Calculated properties

Co (P63/mmc), in shear on (10-10) along [-12-10], other stresses relaxed; DFT (r2SCAN) (remark: not checked against measurements; the functionals may not fail in the same way; this functional wrongly puts hcp cobalt above fcc, which may make its peak early); engineering shear strain at the peak stress 4.9 %
dimolybdenum carbide (No. 60), ζ-Fe2N-type structure, axes a < c < b, in shear on (100) along [001], other stresses relaxed; DFT-PBEsol (remark: not checked against measurements); engineering shear strain at the peak stress 17.5 %
CuAl2 (I4/mcm), C16 structure, in shear on (110) along [001], other stresses relaxed; DFT (r2SCAN) (remark: not checked against measurements; the structure may change to another form before the highest stress; in r2SCAN an instability sets in before the peak); engineering shear strain at the peak stress 35 %
zirconia (No. 29), polar orthorhombic structure, axes b < c < a, in shear on (110) along [001], other stresses relaxed; DFT (r2SCAN) (remark: not checked against measurements; the functionals may not fail in the same way; the crystal gives way abruptly); engineering shear strain at the peak stress 7.9 %